Computed values

a-In-Ga-Zn-O (In:Ga:Zn = 1:2:1) containing an O_i defect, O_a–O_b peroxo species when q = 0, r(O_a–Zn) = 2.03 Å, r(O_a–In) = 2.17 Å, r(O_b–In) = 2.18, 2.25, 2.52 Å by DD-PBE0 (remark: a learned potential made the glass; not checked against measurements, and a related check on crystals missed; one site in one model) => (0/−2) defect level below the bottom of the conduction band 1.90 eV, (0/−2) defect level above the top of the valence band 1.90 eV
decomposition of surface-bound SiCl3CH3 to surface-bound SiCl2CH3 and chlorine adatom on Cu(111) by rev-vdW-DF2 (remark: this method missed its lab check) => energy barrier for the surface reaction from the adsorbed initial state 0.85 eV, transition-state energy relative to the gas-phase reactant 0.44 eV
rock salt GaN with Zn on 8.33% of the cation sites and Zr on 8.33% of the cation sites, stress-free, one quasi-random Ga40Zn4Zr4N48 cell by HSE06 on r²SCAN+rVV10 geometries (remark: the same calculation in r2SCAN+rVV10 missed its lab check) => energy relative to the wurtzite phase 749.3 meV per formula unit
gas-phase dissociation WCp⁺ → W + Cp⁺ by ωB97M-V//ωB97X-D3(BJ) (remark: not checked against measurements; a ground state's spin is unsure; the ion may have a lower form) => reaction energy for dissociation at 0 K 5.50 eV
the reaction CH2N* → CH2* + N* on Ni/Si-terminated NiSi(111) by rev-vdW-DF2 => dTS(C-N), breaking bond 2.49 Å, ν_imag of the transition state (magnitude, slab frozen) 247 1/cm, net Bader charge of the adsorbate at the transition state -2.47 e, ZPE(TS) − ZPE(reactant state) -0.12 eV
bare Ru(0001), reaction Ta(NMe2)5 → Ta(NMe2)4* + NMe2* (Ta(NMe2)5 = pentakis(dimethylamido)tantalum) at a full inhibitor layer of aniline (bound by aniline → C6H6N* + ½ H2; 1.9 per nm²), less one molecule per cell,, 1.57 nm² cell by r²SCAN+rVV10 (remark: an unconfirmed saddle) => Ta–N distance between the reacting atoms in the transition state 3.53 Å, Ta–Ru distance between the reacting atoms in the transition state 2.77 Å, N–Ru distance between the reacting atoms in the transition state 2.06 Å
amorphous InGaZnO4 (cooled at 270 K/ps), In atom (with a share of the trapped electrons; neighbours O at 2.07, 2.19, 2.19, 2.23 and 2.41 Å; nearest metal In at 2.84 Å; 3.82 Å from the defect) at an O vacancy holding one H (charge -1; as H on metal; the missing O was bonded to 2 In and 1 Zn; nearest metals In at 1.9 Å, In at 2.0 Å, In at 2.6 Å, Ga at 3.2 Å and Ga at 3.3 Å) by r2SCAN (remark: a learned potential made the glass; metals trap two of the electrons, and in HSE06 such forms are almost never as stable as charge +1; includes a lasting rearrangement of the glass) => gain ΔNs in sphere-integrated s-state occupation, referenced to the same atom in the defect-free system 0.05
[Pt(NH3)2(OH)(H2O)]⁺ cation in water, sq. planar, 2S + 1 = 1 by ωB97M-V/SMD//B3LYP-D4 with no outer waters => lowest Wiberg bond order from Pt to ammonia 0.40, highest Wiberg bond order from Pt to ammonia 0.51, WBI of the Pt–O(hydroxide) bond 0.47, WBI(Pt–OH₂) 0.29
the gas-phase insertion MoO2I2 + SiF2 → MoO2(SiF2I)I by PBE0-D3(BJ)//ωB97X-D3(BJ) (remark: the same calculation in ωB97M-V missed its lab check on transition metals' reaction enthalpies; a species has a lower, rearranged form) => enthalpy change of the reaction at 298 K -99.6 kJ/mol
a-Si3N4 surface bearing 4.3 NH2 groups and 4.3 NH groups per nm², reaction Ru(chd)(CO)3 → RuC9H8O3(NH2)* (in which the surface's Si-N bond parts, with what it took from the surface in brackets; Ru(chd)(CO)3 = tricarbonyl(1,3-cyclohexadiene)ruthenium) at a full inhibitor layer of butanal (bound by butanal → C4H8O*; 0.9 per nm²), supercell area 1.16 nm², p_gas = 10 Pa by transition-state theory on ωB97M-V//r²SCAN+rVV10 (remark: not checked against measurements; its edge-sharing tetrahedra may be unusually reactive; one patch of a glass that a learned potential made; the product can fall back, so it assumes a further step that takes 1 s; the slab has a lower form; with estimated vibrations) => log10 of the net rate per site in s⁻¹ at 150 °C, for this reaction in the absence of competing ones -19.9, log10 of the net rate per site in s⁻¹ at 250 °C, for this reaction in the absence of competing ones -19.1, log10 of the net rate per site in s⁻¹ at 350 °C, for this reaction in the absence of competing ones -18.6
clean Pt(111), one impact of a neutral 14.3 eV Xe atom, configuration of maximum force on the projectile, approach at 45° from perpendicular, extrapolated incoming path passing two first-layer Pt atoms at 0.44 and 1.89 Å, target temperature 0 K by RPBE on r²SCAN geometries (remark: not checked against measurements; one trajectory, not a mean) => potential energy U, with U = 0 for the slab at rest and the projectile infinitely far away 8.03 eV
SiOCH model surface of methylated a-SiO2 (2.8 Si-CH3/nm², 1.4 OH/nm²), reaction O-H* + hexyne → O-(hexyne·H)* (hexyne = 3-hexyne), supercell area 1.45 nm², p_gas = 10 Pa by transition-state theory on HSE06-D3(BJ)//r²SCAN+rVV10 (remark: r2SCAN+rVV10 missed its lab check on sticking probabilities; one patch of a glass that a learned potential made; the slab may have a lower form) => activation energy for reaction out of the adsorbed state from the Arrhenius equation at 250 °C 2.05 eV, lg(k/s⁻¹) for the reaction starting from the adsorbed state, 250 °C -8.2, log10 of the rate constant of the reverse reaction in s⁻¹ at 250 °C -14.2, log10 of the reactive sticking coefficient at 250 °C -17.7